{"compound": "BaAu2F8", "space_group": "I-4", "system": "conduction-band electrons", "method": "HSE06 + SOC", "remark": "The electrons are so heavy that they may hop rather than move in bands, which the calculation assumes", "S at carrier concentration 1e+18 cm⁻³ and T = 300 K [μV/K]": -750, "S at carrier concentration 1e+19 cm⁻³ and T = 300 K [μV/K]": -552, "S at carrier concentration 1e+20 cm⁻³ and T = 300 K [μV/K]": -354, "S at carrier concentration 1e+21 cm⁻³ and T = 300 K [μV/K]": -157}
{"compound": "Mo2SeS3", "space_group": "P-6m2", "system": "300 K", "method": "r2SCAN+rVV10", "50% quantile of the κL-weighted phonon frequency distribution for a 100 nm grain size [cm^-1]": 114, "90% quantile of the κL-weighted phonon frequency distribution for a 100 nm grain size [cm^-1]": 178}
{"compound": "CuPd2F6", "space_group": "P4_2/mnm", "method": "r2SCAN", "theoretical direct band gap [eV]": 0.75}
{"compound": "BiSiTe3", "space_group": "P-31m", "system": "600 K", "method": "r2SCAN+rVV10", "κL along a in a single 100 nm grain [W/(m·K)]": 1.1, "lattice thermal conductivity along the b axis within a single 100 nm grain [W/(m·K)]": 1.1, "single-grain lattice thermal conductivity κl (c axis, 100 nm grain) [W/(m·K)]": 0.34}
{"compound": "IrS4", "space_group": "P2_1/c", "method": "r2SCAN+rVV10", "upper limit of the phonon spectrum [cm^-1]": 503, "DOS-weighted average phonon frequency ωav [cm^-1]": 255, "Debye temperature ΘD based on the mean phonon frequency ⟨ω⟩ [K]": 490, "maximum phonon gap [cm^-1]": 70, "energy of zero-point lattice vibrations [meV per atom]": 47.5, "specific heat at constant volume at 298 K [J g⁻¹ K⁻¹]": 0.337}
{"compound": "La2GaN3", "space_group": "C2/c", "method": "r2SCAN", "ε(0)": 37.9}
{"compound": "Ba2US6", "space_group": "P4_2/nmc", "method": "r2SCAN+rVV10", "remark": "without LO-TO splitting", "highest optical phonon frequency at Γ [cm^-1]": 508}
{"compound": "CeVO3 (cerium(III) vanadium(III) oxide)", "space_group": "P2_1/c", "method": "r2SCAN+U", "volumetric mass density [g/cm³]": 6.60, "lab value": "CeVO3 (perovskite, Pnma): density = 6.69 g/cm³ (from unit-cell volume)"}
{"compound": "V2Si2O7", "space_group": "P-1", "system": "600 K", "method": "r2SCAN+U", "50% quantile of the κL-weighted phonon frequency distribution for a 100 nm grain size [cm^-1]": 124, "90% quantile of the κL-weighted phonon frequency distribution for a 100 nm grain size [cm^-1]": 519}
{"compound": "half-Heusler ErAuSn", "space_group": "F-43m", "system": "electrons", "method": "r2SCAN + SOC", "remark": "The undoped crystal's own electrons and holes change the coefficient by 10 μV/K or more up to 10²⁰ per cm³ at 300 K, up to 10²⁰ at 600 K and up to 10²⁰ at 900 K, and the second set's often at heavier doping and lower temperature too. Those values hang on the overlap, and on giving electrons and holes the same relaxation time. r2SCAN can close a real gap. In the DFT code and without spin-orbit coupling, HSE06 gives these bands a gap of 0.20 eV", "S at carrier concentration 1e+18 cm⁻³ and T = 600 K [μV/K]": -40, "S at carrier concentration 1e+19 cm⁻³ and T = 600 K [μV/K]": -48, "S at carrier concentration 1e+20 cm⁻³ and T = 600 K [μV/K]": -99, "S at carrier concentration 1e+21 cm⁻³ and T = 600 K [μV/K]": -67}
{"compound": "α-potassium lutetium double tungstate", "method": "r2SCAN", "remark": "has imaginary modes", "softest phonon mode frequency (negative if unstable) [cm^-1]": -11, "upper limit of the phonon spectrum [cm^-1]": 949, "ωLO,max at Γ [cm^-1]": 944}
{"compound": "Cs2LiInCl6", "space_group": "R-3m", "method": "r2SCAN+rVV10", "energy above the convex hull [meV per atom]": 0.0, "cohesive energy [eV atom⁻¹]": 3.41, "volumetric mass density [g/cm³]": 3.65}
{"compound": "FeP2O7", "space_group": "P2_1/m", "method": "r2SCAN+U", "theoretical band gap [eV]": 0.00}
{"compound": "RbPt2S3", "space_group": "R-3m", "system": "600 K", "method": "r2SCAN", "κL along a in a single 100 nm grain [W/(m·K)]": 1.5, "lattice thermal conductivity along the b axis within a single 100 nm grain [W/(m·K)]": 1.5, "single-grain lattice thermal conductivity κl (c axis, 100 nm grain) [W/(m·K)]": 0.24}
{"compound": "Ag3Cr2O8", "space_group": "Cmce", "method": "r2SCAN", "remark": "has imaginary modes; may be too low, without LO-TO splitting", "upper limit of the phonon spectrum [cm^-1]": 862}
{"compound": "In3GaO6", "space_group": "Cmc2_1", "method": "r2SCAN + SOC", "remark": "The undoped crystal's own electrons and holes change the coefficient by 10 μV/K or more up to 10¹⁸ per cm³ at 900 K, and the second set's often at heavier doping and lower temperature too. Those values hang on the gap, and on giving electrons and holes the same relaxation time. r2SCAN usually makes a gap too narrow. HSE06 gives these bands a gap of 2.24 eV", "thermopower S (undoped, a direction, 900 K) [μV/K]": -741, "Seebeck coefficient Sb of the undoped material at 900 K [μV/K]": -746, "c-axis Seebeck coefficient αc (undoped, T = 900 K) [μV/K]": -381}
{"compound": "wurtzite gallium monophosphide", "space_group": "P6_3mc", "system": "conduction-band electrons", "method": "HSE06 + SOC", "S at carrier concentration 1e+18 cm⁻³ and T = 600 K [μV/K]": -699, "S at carrier concentration 1e+19 cm⁻³ and T = 600 K [μV/K]": -501, "S at carrier concentration 1e+20 cm⁻³ and T = 600 K [μV/K]": -305, "S at carrier concentration 1e+21 cm⁻³ and T = 600 K [μV/K]": -122}
{"compound": "Sc5GeTe4", "space_group": "I4/m", "method": "r2SCAN", "density of states at the Fermi level with spin-orbit coupling [per eV per atom]": 0.64}
{"compound": "CuSb3(PO4)6", "space_group": "R3", "method": "r2SCAN", "r.m.s. amplitude of thermal vibration of Cu along the c-axis at T = 298 K [angstrom]": 0.070, "Cu RMS displacement ⊥ c at 298 K [angstrom]": 0.067, "r.m.s. amplitude of thermal vibration of Sb along the c-axis at T = 298 K [angstrom]": 0.061, "Sb RMS displacement ⊥ c at 298 K [angstrom]": 0.061, "r.m.s. amplitude of thermal vibration of P along the c-axis at T = 298 K [angstrom]": 0.071, "P RMS displacement ⊥ c at 298 K [angstrom]": 0.065}
{"compound": "CaZnO2", "space_group": "Pnma", "system": "at 300 K", "method": "r2SCAN", "lattice thermal conductivity along the a axis [W/(m·K)]": 2.7, "κ_lat (b axis) [W/(m·K)]": 5.1, "lattice thermal conductivity along the c axis [W/(m·K)]": 2.9}
{"compound": "Ge2S3", "space_group": "Pnma", "system": "600 K", "method": "r2SCAN+rVV10", "lattice heat conductivity [W/(m·K)]": 1.6, "isotopically pure lattice thermal conductivity [W/(m·K)]": 1.7, "lattice thermal conductivity at a crystallite size of 100 nm [W/(m·K)]": 1.5, "thermal diffusivity of the lattice [mm²/s]": 0.84, "constant-volume heat capacity [MJ/(m³ K)]": 1.95, "heat-capacity-weighted anharmonic phonon linewidth as a percentage of frequency": 5.8}
{"compound": "ZnMoO2", "space_group": "R-3m", "method": "r2SCAN+U", "ΔEf [eV atom⁻¹]": -1.37}
{"compound": "SrZnO2 (strontium zincate)", "space_group": "R-3m", "system": "300 K", "method": "r2SCAN", "lattice heat conductivity [W/(m·K)]": 12, "isotopically pure lattice thermal conductivity [W/(m·K)]": 12, "lattice thermal conductivity at a crystallite size of 100 nm [W/(m·K)]": 7.2, "thermal diffusivity of the lattice [mm²/s]": 6.3, "constant-volume heat capacity [MJ/(m³ K)]": 1.85, "heat-capacity-weighted anharmonic phonon linewidth as a percentage of frequency": 2.0}
{"compound": "NiFeO(PO4)", "space_group": "Pnma", "system": "600 K", "method": "r2SCAN+U", "lattice heat conductivity [W/(m·K)]": 2.6, "isotopically pure lattice thermal conductivity [W/(m·K)]": 2.6, "lattice thermal conductivity at a crystallite size of 100 nm [W/(m·K)]": 2.3, "thermal diffusivity of the lattice [mm²/s]": 0.78, "constant-volume heat capacity [MJ/(m³ K)]": 3.38, "heat-capacity-weighted anharmonic phonon linewidth as a percentage of frequency": 5.0}